Simulation summary

tetragonal TaSe4 (space group #124) by DFT-PBEsol -> shear modulus 37 GPa, Young's modulus 90 GPa
trigonal HfSeS (space group #156) by QSGW with the vertex -> band gap by QSGW with the vertex 1.81 eV, least direct gap by QSGW with the vertex 2.85 eV
tetragonal GdNiGa3Ge (space group #107) by DFT-r2SCAN -> shear modulus 47 GPa, Young's modulus 121 GPa
triclinic Ag4Ta7SbF48(100) surface (space group #1) by r²SCAN+D4 -> surface energy 0.10 J/m²
orthorhombic Ba2MgCl6 (space group #19) by r²SCAN+rVV10 -> volume 29.0 Å³ per atom
Bi2GeS4 (space group R-3m) by DFT-HSE06 -> theoretical least direct gap 1.22 eV, theoretical band gap with spin-orbit coupling 0.74 eV
α-tungsten monoboride by DFT-r2SCAN -> density 15.63 g/cm³, energy above competing phases -62 meV/atom, cohesive energy 7.46 eV/atom, states at Fermi level 0.28 per eV per atom; vs experiment: density 15.2 g/cm³ (298 K), cohesive energy 7.73 eV per atom (tetragonal, atomization energy from thermochemical data at 298 K)
hexagonal YHf3N4 (space group #194) by DFT-r2SCAN -> elongation of the equilibrium shape 1.24, flatness of the equilibrium shape 1, share of the equilibrium shape on its main form of face 56 %, mean surface energy of the equilibrium shape 1.967 J/m², formation energy of a 5 nm particle -1.713 eV per atom, sphericity of the equilibrium shape 0.92